YBiV2O8(100) (I-4m2), 3.6 Å slab by HSE06 → ionization potential 7.86 eV
SnGe2(001) (Cmcm), H-terminated 3.4 Å slab by PBEsol → ionization potential 4.26 eV
HfSSe (C2/c), 2D slab, 1 monolayer by rMS-RPBEl → ionization potential 5.89 eV
Rb4OBr2(001) (I4/mmm), 8.5 Å slab by optPBE-vdW → ionization potential 2.56 eV
Sn4GeTe5 (I4), (110) surface, 13.9 Å film by HSE06 → ionization potential 4.64 eV
okayamalite (Ca2B2SiO7), (100) slab, 10.6 Å slab by HSEsol → ionization potential 7.15 eV
InAlSe2(001) (C2/c), 17.2 Å slab by TASK → ionization potential 5.16 eV
K2Li2SnTe4, (110) film, about 9 Å thick (on the ordered crystal's own axes), with S for the outermost Te by N12-SX → ionization potential 5.72 eV
Hg3SSe2(100) (Cmc21), 19.2 Å slab by PBEsol → ionization potential 5.28 eV
Li2NiO3 (C2/m), (010) surface, 12.6 Å film by r2SCAN (remark: doubtful) → ionization potential 5.95 eV
PbSnSe2, neutral Pb-on-Sn antisite in a sheet, 36-atom cell by LDA (remark: doubtful) → ionization potential 5.93 eV
TlNiGaF6(11-20) (P312), 10.4 Å slab by HISS → ionization potential 8.93 eV
CsGaBiH(11-20) (P3m1), 13.6 Å slab by HSE06 → ionization potential 3.91 eV
Li2WO4-IV(001), 12.5 Å slab by HSE06 → ionization potential 8.28 eV
Ag2SiAs2(110) (I-42d), 9.6 Å slab by PBEsol → ionization potential 5.06 eV
HfS2(001) (Fd-3m), 7.7 Å slab by LDA → ionization potential 5.96 eV